Computed values

Calculations on the Al–N complex (Al$_{Hf}$–N$_{O}$) in baddeleyite-type hafnium oxide (charge -1, spin 1/2, on the O site with 3 Hf at a mean 2.08 Å, about C1 symmetry, nucleus: Hf with 6 O at 2.03 to 2.28 Å and 1 N at 2.17 Å, 2.17 Å from the atom with the most spin) with HSE (remark: this charge is never the stable one; the isotropic part lacks core polarization) yield a principal component of A(¹⁷⁷Hf) with the smallest absolute value of -25.0 MHz, a ¹⁷⁷Hf HFC principal value A$_{ii}$ (second largest in magnitude) of -27.6 MHz and a largest-magnitude principal value of the ¹⁷⁷Hf hyperfine tensor of -29.2 MHz. With HSE, we obtain for a missing O atom (V$_{O}$) in zircon-type hafnium silicate (charge -1, spin 1/2, about Cs symmetry, nucleus: Hf with 7 O at 2.14 to 2.76 Å, with the most spin) (remark: hardly checked against measurements for such a metal; this charge is never the stable one; the orbital term is left out, and may be large; the isotropic part lacks core polarization) a principal component of A(¹⁷⁷Hf) with the smallest absolute value of -39.5 MHz, a ¹⁷⁷Hf HFC principal value A$_{ii}$ (second largest in magnitude) of -44.7 MHz and a largest-magnitude principal value of the ¹⁷⁷Hf hyperfine tensor of -69.4 MHz. Calculations on Hf-site La (La$_{Hf}$) in HZO (HfZrO$_{4}$) (Pc) (polar orthorhombic phase, Hf and Zr in alternate (001) planes, charge +2, spin 3/2, about C1 symmetry, nucleus: Hf with 7 O at 2.01 to 2.20 Å, 2.19 Å from the atom with the most spin) with HSE (remark: a lower, rearranged state exists; the defect's images may have set the spin's place; the isotropic part lacks core polarization) yield a principal component of A(¹⁷⁷Hf) with the smallest absolute value of -10.2 MHz, a ¹⁷⁷Hf HFC principal value A$_{ii}$ (second largest in magnitude) of -10.4 MHz and a largest-magnitude principal value of the ¹⁷⁷Hf hyperfine tensor of -11.1 MHz.